DFT results

Compound; Case; Method; Remark; Formation energy at the most stable site (charge -1, counting only the hydride at -1) [eV]
interstitial H in amorphous InGaZnO4 of low density (5.53 g/cm³); 168-atom sample no. 4, Fermi level at the conduction band minimum, against ½H2; HSE06; "a learned potential made the glass; not checked against measurements"; 0.44